DFT results

- clean Ag(111) single-crystal surface, ordered monolayer of the carboxylic acid C13H10O2 (R-COOH → RCOO* + ½ H2, R = biphenyl-4-yl), packing density 3.97 molecules/nm², 2 per supercell: BEEF-vdW on rev-vdW-DF2 geometries (remark: this kind of calculation missed its lab check; such changes were mostly too negative) change in work function on coating -0.50 eV
- Se-for-Si substitution near the SiO2/Si(001) interface, z = 3.7 Å into Si, with z = 0 at interface 1: r²SCAN (remark: one site in one model; the same calculation in HSE06 missed its lab check) transition level above valence band of Si (+2/+1) 0.03 eV, transition level above valence band of Si (+1/0) 0.65 eV
- surface reaction SiH(CH3)3_ads → SiH(CH3)2_ads + CH3_ads on Mo(110) with a F precoverage of 10.7 × 10¹⁴ atoms/cm², surface cell area 1.12 nm²: optB88-vdW//rev-vdW-DF2 (remark: the same calculation in rev-vdW-DF2 missed its lab check on clean surfaces' barriers; the layer rearranges into a higher form than its reference, and a lower one may exist; the layer has a lower arrangement that the search missed; only an estimate, as no saddle converged) activation barrier from the adsorbed reactant 1.59 eV
- near-interfacial H_i defect in an a-HfO2/a-Al2O3 stack, within amorphous HfO2, 2.7 Å off interface 1, attached to 1 O in charge state q = +1, to 2 Hf in charge state q = -1, electron chemical potential at the VBM of a-HfO2, H2 molecules as reference: HISS (remark: one site in one model; not checked against measurements) formation energy (charge -1) 4.64 eV